Computed values

cubic metallic rhodium (Rh) (Fm-3m, cubic), freestanding 0.67 nm (110) film, 5 atomic layers, with 9.8 H atoms/nm² adsorbed in an ordered layer on the top face, 300 K, current along [1-10] by PBEsol on rescaled r2SCAN geometries (remark: not checked against measurements; functionals differ widely on its moments) → ballistic conductance divided by width (G_b/W) 13.3 G₀/nm, ballistic conductance normalised to cross-sectional area 1.54 ×10¹⁵ S/m², bulk-normalized ballistic conductance per area 0.663, bulk-normalized conductivity (CRTA, same τ as bulk) 0.504, ballistic conductance ratio G/G_clean (same crystallographic direction) 0.829
cubic ruthenium aluminide (RuAl) (Pm-3m, cubic), freestanding 1.04 nm (100) film, 7 atomic layers, both faces Al-terminated, 300 K, current along [011] by r2SCAN (remark: not checked against measurements) → G_ball/W (ΔE_F = -0.2 eV) 13.9 G₀/nm, G_ball/W (ΔE_F = -0.1 eV) 12.1 G₀/nm, G_ball/W (ΔE_F = +0.1 eV) 9.06 G₀/nm, G_ball/W (ΔE_F = +0.2 eV) 8.29 G₀/nm
cubic iridium (Ir) (Fm-3m, cubic), freestanding 0.96 nm (100) film, 5 atomic layers, 300 K, current along [001] by RPBE on rescaled r2SCAN geometries (remark: not checked against measurements) → ballistic conductance divided by width (G_b/W) 21.5 G₀/nm, ballistic conductance normalised to cross-sectional area 1.71 ×10¹⁵ S/m², bulk-normalized ballistic conductance per area 0.852, bulk-normalized conductivity (CRTA, same τ as bulk) 0.706
cubic copper (Cu) (Fm-3m, cubic), freestanding 0.51 nm (110) film, 4 atomic layers, 300 K, current along [001] by RPBE on rescaled r2SCAN geometries (remark: not checked against measurements) → ballistic conductance divided by width (G_b/W) 7.28 G₀/nm, ballistic conductance normalised to cross-sectional area 1.09 ×10¹⁵ S/m², bulk-normalized ballistic conductance per area 1.03, bulk-normalized conductivity (CRTA, same τ as bulk) 0.910
MoSi2 (I4/mmm), free-standing 1.81 nm thick (110) film, 8 atomic layers, 300 K, current along [1-1-1] by PBEsol on rescaled r2SCAN geometries (remark: not checked against measurements) → G_ball/W (ΔE_F = -0.2 eV) 5.82 G₀/nm, G_ball/W (ΔE_F = -0.1 eV) 5.08 G₀/nm, G_ball/W (ΔE_F = +0.1 eV) 7.47 G₀/nm, G_ball/W (ΔE_F = +0.2 eV) 7.15 G₀/nm
hexagonal ruthenium metal (Ru) (P63/mmc, hexagonal), freestanding 1.76 nm (11-20) film, 13 atomic layers, 300 K, current along [1-100] by RPBE on rescaled r2SCAN geometries (remark: not checked against measurements; functionals differ widely on its moments) → G_ball/W (ΔE_F = -0.2 eV) 15.3 G₀/nm, G_ball/W (ΔE_F = -0.1 eV) 16.0 G₀/nm, G_ball/W (ΔE_F = +0.1 eV) 18.9 G₀/nm, G_ball/W (ΔE_F = +0.2 eV) 19.4 G₀/nm
cubic cobalt disilicide (CoSi2) (Fm-3m, cubic), freestanding 3.1 nm (100) film, 23 atomic layers, both faces Si-terminated, 300 K, current along [001] by r2SCAN (remark: not checked against measurements) → ballistic conductance divided by width (G_b/W) 31.0 G₀/nm, ballistic conductance normalised to cross-sectional area 0.774 ×10¹⁵ S/m², bulk-normalized ballistic conductance per area 0.977, bulk-normalized conductivity (CRTA, same τ as bulk) 0.878
cubic nickel monoaluminide (NiAl) (Pm-3m, cubic), freestanding 0.72 nm (100) film, 5 atomic layers, both faces Al-terminated, with 6.1 N atoms/nm² adsorbed in an ordered layer on the top face, 300 K, current along [010] by r2SCAN (remark: not checked against measurements) → ballistic conductance divided by width (G_b/W) 6.98 G₀/nm, ballistic conductance normalised to cross-sectional area 0.757 ×10¹⁵ S/m², bulk-normalized ballistic conductance per area 0.766, bulk-normalized conductivity (CRTA, same τ as bulk) 0.675
hexagonal molybdenum phosphide (MoP) (P-6m2, hexagonal), freestanding 0.84 nm (10-10) film, 6 atomic layers, unlike faces with the top one P-terminated, with 9.7 F atoms/nm² adsorbed in an ordered layer on the top face, 300 K, current along [1-210] by PBEsol on rescaled r2SCAN geometries (remark: not checked against measurements) → G_ball/W (ΔE_F = -0.2 eV) 6.82 G₀/nm, G_ball/W (ΔE_F = -0.1 eV) 7.04 G₀/nm, G_ball/W (ΔE_F = +0.1 eV) 7.99 G₀/nm, G_ball/W (ΔE_F = +0.2 eV) 7.04 G₀/nm
cubic nickel disilicide (NiSi2) (Fm-3m, cubic), freestanding 1.14 nm (110) film, 6 atomic layers, 300 K, current along [001] by RPBE on rescaled r2SCAN geometries (remark: not checked against measurements) → G_ball/W (ΔE_F = -0.2 eV) 6.88 G₀/nm, G_ball/W (ΔE_F = -0.1 eV) 6.96 G₀/nm, G_ball/W (ΔE_F = +0.1 eV) 7.94 G₀/nm, G_ball/W (ΔE_F = +0.2 eV) 8.12 G₀/nm
CuAl2 (I4/mcm), free-standing 3.11 nm thick (110) film, 29 atomic layers, both faces Al-terminated and cut 1.35 Å above the next Al layer, 300 K, current along [001] by RPBE on rescaled r2SCAN geometries (remark: not checked against measurements) → ballistic conductance divided by width (G_b/W) 36.2 G₀/nm, ballistic conductance normalised to cross-sectional area 0.885 ×10¹⁵ S/m², bulk-normalized ballistic conductance per area 0.784, bulk-normalized conductivity (CRTA, same τ as bulk) 0.651
cubic platinum (Pt) (Fm-3m, cubic), freestanding 0.69 nm (110) film, 5 atomic layers, 300 K, current along [001] by PBEsol + non-self-consistent spin-orbit coupling (remark: not checked against measurements) → G_ball/W (ΔE_F = -0.2 eV) 9.26 G₀/nm, G_ball/W (ΔE_F = -0.1 eV) 10.5 G₀/nm, G_ball/W (ΔE_F = +0.1 eV) 8.90 G₀/nm, G_ball/W (ΔE_F = +0.2 eV) 8.53 G₀/nm
Mo (Im-3m), free-standing 0.91 nm thick (111) film, 10 atomic layers, 300 K, current along [10-1] by PBEsol on rescaled r2SCAN geometries (remark: not checked against measurements) → ballistic conductance divided by width (G_b/W) 6.85 G₀/nm, ballistic conductance normalised to cross-sectional area 0.587 ×10¹⁵ S/m², bulk-normalized ballistic conductance per area 0.476, bulk-normalized conductivity (CRTA, same τ as bulk) 0.183